First-principles data

Within DFT (r2SCAN), antiperovskite Sr3SbN [Pm-3m] (temperature: 300, carriers: holes, doping: 19) is found to have a mobility of holes at 300 K by AMSET along the second-best axis of 51 cm²/(V s), a share of polar phonons in the pure crystal's scattering of holes at 300 K of 99 %, a rate at which polar phonons scatter holes in the pure crystal at 300 K of 86.0 per ps, a mobility with 10¹⁹ holes per cm³ at 300 K by AMSET of 94 cm²/(V s), a conductivity with 10¹⁹ holes per cm³ at 300 K by AMSET of 150 S/cm and a peak figure of merit with holes at 300 K for an assumed lattice of 0.17.